We ran r2SCAN shifted to the HSE06 gap on K2Au(HF2)F4 [P-1] and found that its refractive index at long wavelengths is 1.47, its electronic permittivity is 2.17, its refractive index at 589 nm is 1.49, its birefringence at long wavelengths is 0.120, its birefringence at 589 nm is 0.132 and its Abbe number is 51. When ordered MgGa<sub>0.5</sub>Al<sub>0.5</sub> [C2/m] is calculated with r²SCAN, the interband ε2 (3 eV) is 9.5 and the interband ε2 (5 eV) is 1.6. We ran r²SCAN on HfGa [I4<sub>1</sub>/amd] and found that its energy of formation is -0.60 eV/atom. We ran r2SCAN+rVV10 on C<sub>12</sub>H<sub>8</sub>Cl<sub>3</sub>NO<sub>2</sub>S [P-1] and found that its quadrupole coupling size (S) is 8.51 MHz and its highest NQR line (S) is 4.29 MHz. When Ba<sub>2</sub>Sr<sub>2</sub>Mg [I4/mmm] is calculated with r²SCAN, the net moment is 0.10 μB/atom. We ran HSE on BaCu<sub>2</sub>F<sub>8</sub> [I422] and found that its computed band gap is 4.07 eV. When La<sub>8</sub>Au<sub>2</sub>In [C2/m] is calculated with r²SCAN, the states at the Fermi level is 1.06 per eV per atom. We ran r²SCAN on Pd<sub>6</sub>CuIn<sub>5</sub> [Immm] and found that its reflectance (450 nm) is 38 %, its reflectance (550 nm) is 44 %, its reflectance (633 nm) is 65 % and its reflectance (650 nm) is 69 %. We ran r²SCAN on V<sub>15</sub>Cr [Cmmm] and found that its volume is 13.2 Å³/atom. We ran HSE on K2NpTiO6 [Fm-3m] and found that its computed least direct gap is 3.26 eV. When Mg<sub>3</sub>Ag<sub>5</sub>Sn [P6<sub>3</sub>/mcm] is calculated with r²SCAN, the volume is 18.7 Å³/atom. We ran r2SCAN+rVV10 on CaCd<sub>3</sub>Br<sub>8</sub> [R-3m] and found that its energy above hull is 9 meV/atom, its cohesive energy is 2.86 eV/atom and its density is 4.75 g/cm³. We ran HSE on Ag2OF [Imma] and found that its sizes of the largest moments within atomic spheres (Ag) is 0.41 μB and its sizes of the largest moments within atomic spheres (O) is 0.22 μB. When the Mössbauer hyperfine parameters of 99Ru in Nb<sub>5</sub>RuIr<sub>4</sub> [P4/mmm] is calculated with r²SCAN, the isomer shift against Ru metal (Ru) is 0.11 mm/s, the quadrupole coupling (Ru) is 0.62 mm/s, the field gradient Vzz (Ru) is 8.04 ×10²¹ V/m² and the field gradient's asymmetry (Ru) is 0.00. We ran r²SCAN on MnCuP [Pnma] and found that its shear modulus is 46.8 GPa, its Young's modulus is 122 GPa, its Poisson ratio is 0.30, its density is 6.15 g/cm³, its hydrostatic bulk modulus is 100 GPa and its universal anisotropy index is 0.50. When ordered K<sub>0.5</sub>Li<sub>0.5</sub>YTe<sub>2</sub> [Cmcm] is calculated with r2SCAN+rVV10, the mean Bader basin volume (K) is 21.9 Å³, the mean Bader basin volume (Li) is 3.6 Å³, the mean Bader basin volume (Y) is 16.7 Å³ and the mean Bader basin volume (Te) is 48.9 Å³. When EuRh6Si4 [P-6m2] is calculated with r²SCAN, the site moments (Eu) is 6.63 μB. When Rb<sub>2</sub>KWCl<sub>8</sub> [P-1] is calculated with r2SCAN+U+rVV10, the mean Bader charge (Rb) is 0.87 e, the mean Bader charge (K) is 0.87 e, the mean Bader charge (W) is 2.38 e and the mean Bader charge (Cl) is -0.62 e. When the Mössbauer hyperfine parameters of 99Ru in Ba<sub>3</sub>MgRuIrO<sub>9</sub> [P-3m1] is calculated with r²SCAN, the isomer shift against Ru metal (Ru) is 0.03 mm/s, the quadrupole coupling (Ru) is -0.07 mm/s, the field gradient Vzz (Ru) is -0.86 ×10²¹ V/m² and the field gradient's asymmetry (Ru) is 0.42. When Na<sub>3</sub>LaCe<sub>2</sub>Se<sub>6</sub> [C2/m] is calculated with r2SCAN+rVV10, the electron mass (at 3° from the normal to the bc plane) is 6.6 m_e, the electron mass (at 3° from c) is 6.9 m_e and the electron mass (along b) is 7.3 m_e. When Rb<sub>3</sub>TlU<sub>2</sub>Te<sub>6</sub> [C2/m] is calculated with r2SCAN+rVV10, the electrons per atom (filled shells, U 5f) is 2.9, the band centre from the valence band top (filled shells, U 5f) is -0.61 eV, the electrons per atom (filled shells, Te 5s) is 1.7, the band centre from the valence band top (filled shells, Te 5s) is -10.18 eV, the electrons per atom (filled shells, Te 5p) is 4.6 and the band centre from the valence band top (filled shells, Te 5p) is -1.75 eV. We ran r²SCAN on C<sub>12</sub>H<sub>11</sub>NO<sub>2</sub>S<sub>2</sub> [P-1] and found that its r2SCAN gap without the coupling is 2.80 eV. When C<sub>15</sub>H<sub>15</sub>NO<sub>3</sub> [P2<sub>1</sub>] is calculated with r2SCAN+rVV10, the electrons per atom (filled shells, C 2p) is 2.7, the band centre from the valence band top (filled shells, C 2p) is -4.82 eV, the electrons per atom (filled shells, H 1s) is 0.7, the band centre from the valence band top (filled shells, H 1s) is -5.52 eV, the electrons per atom (filled shells, O 2p) is 4.5 and the band centre from the valence band top (filled shells, O 2p) is -3.82 eV. We ran r²SCAN on Cs<sub>2</sub>LiFe(CN)<sub>6</sub> [Fm-3m] and found that its gap slope with pressure is -59.6 meV/GPa, its computed gap slope with log volume is 1.65 eV, its computed least direct gap slope with log volume is 0.82 eV, its log moment slope with log volume is 0.05 and its hydrostatic bulk modulus is 27.7 GPa.